Computed values

compound, symmetry, method, bulk modulus [GPa], expt.
orthorhombic TiDySbO6, Pna21, DFT-r2SCAN, 189, -
orthorhombic perovskite CrScO3, -, r2SCAN+U, 217, -
CaSO4, P6222, DFT-r2SCAN, 66, "CaSO4 (anhydrite, Cmcm): bulk modulus = 56.1 GPa"
hexagonal SnIrZr, P-62m, DFT-r2SCAN, 172, -
rhombohedral NiGeO3, R-3, DFT-r2SCAN, 218, -
orthorhombic In4Hg3S, Cmmm, r2SCAN+rVV10, 41, -
monoclinic NiZnP4O12, C2/c, r2SCAN+U, 72, -
monoclinic Ca2Si5N8, Cc, r2SCAN+rVV10, 177, -
monoclinic SnHgCu2Se2S2, C2, DFT-r2SCAN, 65, -
Mn2FeO5, P21/m, r2SCAN+U, 164, -
Dy2Fe3Ni, R-3m, DFT-r2SCAN, 100, -
wurtzite-stannite Cu2CdGeS4, Pmn21, DFT-r2SCAN, 76, -
Mg8In, I4/mmm, DFT-r2SCAN, 42, -
hexagonal Al3Ag2Ca, P6/mmm, DFT-r2SCAN, 81, -
hexagonal PbK6Se4, P63mc, r2SCAN+rVV10, 15, -
spinel Fe2CdO4, Fd-3m, DFT-r2SCAN, 170, -